First-principles data

Gd2Co2Hg (Cmmm) | r2SCAN | interband imaginary permittivity ε″ at 0.5 eV 55 | interband imaginary permittivity ε″ at 0.75 eV 42 | interband imaginary permittivity ε″ at 1 eV 30 | interband imaginary permittivity ε″ at 1.25 eV 22 | interband imaginary permittivity ε″ at 1.5 eV 19 | interband imaginary permittivity ε″ at 2 eV 18
IrPdGe2 (P21/m) | r2SCAN | interband imaginary permittivity ε″ at 3 eV 15 | interband imaginary permittivity ε″ at 5 eV 12
MgAu12In3 (P4/mmm) | r2SCAN | interband imaginary permittivity ε″ at 0.5 eV 54 | interband imaginary permittivity ε″ at 0.75 eV 15 | interband imaginary permittivity ε″ at 1 eV 7.8 | interband imaginary permittivity ε″ at 1.25 eV 9.4 | interband imaginary permittivity ε″ at 1.5 eV 9.7 | interband imaginary permittivity ε″ at 2 eV 9.4
NiCu3 (C2/m) | r2SCAN | interband imaginary permittivity ε″ at 0.5 eV 36 | interband imaginary permittivity ε″ at 0.75 eV 38 | interband imaginary permittivity ε″ at 1 eV 31 | interband imaginary permittivity ε″ at 1.25 eV 28 | interband imaginary permittivity ε″ at 1.5 eV 24 | interband imaginary permittivity ε″ at 2 eV 17
Y3Mg3CuAuAl (P-6) | r2SCAN | interband imaginary permittivity ε″ at 0.5 eV 55 | interband imaginary permittivity ε″ at 0.75 eV 55 | interband imaginary permittivity ε″ at 1 eV 35 | interband imaginary permittivity ε″ at 1.25 eV 24 | interband imaginary permittivity ε″ at 1.5 eV 29 | interband imaginary permittivity ε″ at 2 eV 18
La2Ni3Zn2 (C2/m) | r2SCAN | interband imaginary permittivity ε″ at 3 eV 14 | interband imaginary permittivity ε″ at 5 eV 6.1
ZrMnNiSi2 (I-4m2) | r2SCAN | interband imaginary permittivity ε″ at 0.5 eV 67 | interband imaginary permittivity ε″ at 0.75 eV 43 | interband imaginary permittivity ε″ at 1 eV 36 | interband imaginary permittivity ε″ at 1.25 eV 28 | interband imaginary permittivity ε″ at 1.5 eV 27 | interband imaginary permittivity ε″ at 2 eV 19
BaRh2Al5 (Immm) | r2SCAN | interband imaginary permittivity ε″ at 3 eV 7.8 | interband imaginary permittivity ε″ at 5 eV 6.4
La4BiAs2Se (P2/m) | r2SCAN+rVV10 | interband imaginary permittivity ε″ at 0.5 eV 1.7 | interband imaginary permittivity ε″ at 0.75 eV 0.74 | interband imaginary permittivity ε″ at 1 eV 0.89 | interband imaginary permittivity ε″ at 1.25 eV 1.8 | interband imaginary permittivity ε″ at 1.5 eV 3.7 | interband imaginary permittivity ε″ at 2 eV 6.6
SrIrAl4 (Cmcm) | r2SCAN | interband imaginary permittivity ε″ at 3 eV 11 | interband imaginary permittivity ε″ at 5 eV 5.0
HfAuZn (P-62m) | r2SCAN | interband imaginary permittivity ε″ at 3 eV 13 | interband imaginary permittivity ε″ at 5 eV 11
Sc5Sb4Te (Immm) | r2SCAN+rVV10 | interband imaginary permittivity ε″ at 3 eV 13 | interband imaginary permittivity ε″ at 5 eV 7.3